Task: estimate the DFT (r2SCAN) result for the (102) surface of SrUO4 (Pbcm).
Answer: E$_{vac}$ − E$_{VBM}$ 6.07 eV

Task: estimate the r2SCAN+DMFT at 900 K, paramagnetic result for PbCdRu$_2$O$_7$ (Imma, #74) (double counting: following, kelvin: 900).
Answer: paramagnetic DMFT band gap 0.0 eV

Task: estimate the DFT (r2SCAN) result for SnMoO$_4$ (P2$_1$3, #198).
Answer: crystal density 4.70 g/cc, energy above the lowest-energy combination of other phases 98 meV/atom and crystal binding energy relative to isolated atoms 5.27 eV/atom

Task: estimate the DFT (r2SCAN) result for MnTh$_2$N$_3$ (Immm, #71).
Answer: net magnetization 0.00 Bohr magnetons per atom

Q: What does DFT (r2SCAN) give for Ag$_3$SF (R3c, #161)?
A: The ΔH$_f$ is -0.52 eV/atom.

Q: What does r2SCAN+U+rVV10 give for KCu6O8 (C2/m)?
A: The volume is 13.1 Å³/atom.

When V2O5 (Pmmn) is measured, the density is 3.4 g/cm³ (given as relative density).
Task: estimate the r2SCAN+U+rVV10 result for V$_2$O$_5$ (C2/m, #12).
Answer: crystal density 3.91 g/cc and energy above the lowest-energy combination of other phases 42 meV/atom

Task: estimate the DFT (r2SCAN) result for Li$_2$Mg$_{11}$Cd$_4$Ge$_2$Te$_{18}$ (C222, #21).
Answer: net magnetization 0.00 Bohr magnetons per atom

Q: What does RPBE give for the (1 0 0) Ta$_2$Ga$_5$Al surface (P2$_1$, #4) (remark: on (100), C next to Ta, H to Ga and Ta)?
A: The DFT-RPBE energy of side-by-side CH$_4$ dissociation products is 0.63 eV.

Task: estimate the DFT (r2SCAN) result for Ba$_3$Al$_2$P$_4$ (Pnma, #62).
Answer: ΔH$_f$ -1.18 eV/atom

Task: estimate the DFT (r2SCAN) result for kesterite Ag$_2$ZnSnS$_4$.
Answer: calculated energy gap 0.96 eV

Q: What does DFT (r2SCAN) give for Cr$_4$GaB$_4$ (Immm, #71)?
A: The crystal density is 6.39 g/cc, the energy above the lowest-energy combination of other phases is 23 meV/atom, the crystal binding energy relative to isolated atoms is 4.97 eV/atom and the total DOS at the Fermi energy is 0.48 per eV per atom.

Experimentally, GaAs0.5Sb0.5 (alloy, F-43m) has a band gap of 0.81 eV.
Q: What does hybrid DFT (HSE06) give for CuAu-ordered Ga$_2$SbAs (P$\bar{4}$m2, #115)?
A: The calculated E$_g$^dir is 0.66 eV and the calculated E$_g$^SOC is 0.46 eV.

Task: estimate the r2SCAN+rVV10 result for CoAlHfTe$_3$ (P$\bar{3}$m1, #164).
Answer: volume 26.5 Å³/atom

Q: What does DFT (r2SCAN) give for Ni$_2$Pd$_4$Pt$_3$ (I4mm, #107)?
A: The ΔH$_f$ is -0.09 eV/atom.

Q: What does r2SCAN+rVV10 give for the (1 1 2) CoZn$_3$ surface (I4/mmm, #139)?
A: The work function is 4.32 eV.